DFT results

a-SiO2 on a-InGaZnO4 (model 2), O atom (bonded to 2 Ga at 1.96 to 2.09 Å, 1 Zn at 1.98 Å and 1 In at 2.08 Å; 2.5 Å from the defect's centre; 3.4 Å into the amorphous InGaZnO4 from the interface) at an O vacancy with 2 N in place of 2 O beside it (charge 0; 2.6 Å into the amorphous InGaZnO4 from the interface) in a stack; HSE06 ΔSCF (remark: atoms' shifts narrowly missed their lab check; one small model of the interface; includes a wider rearrangement of the stack; atoms move off their sites); oxygen 1s binding energy minus its average over the interior of the amorphous InGaZnO4 lacking the defect 0.08 eV
aqueous Si–Si bond cleavage in SiH(OH)2-SiH3 (a cluster model of silicon) by H2O with the assistance of NH3, 1 M etchant, 3 more waters treated explicitly, associative channel; ωB97M-V/C-PCM//B3LYP-D4 (remark: this method missed its lab check); Gibbs energy ΔG of the post-reactive complex relative to the reactants at infinite separation (25 °C) -94.2 kJ mol⁻¹